Simulation summary

formula; functional; shortest N–Ti bond length between adsorbate and surface [Å]; d_max(Ti-C) within the adsorbate [Å]; longest carbon-carbon bond length in the adsorbate [Å]; internal Ti-N bond length of the adsorbate [Å]
Ti(CH3)(NH2)Cp2 adsorbed on N/Ti-terminated TiN(100); rev-vdW-DF2; 2.29; 2.42; 1.42; 2.10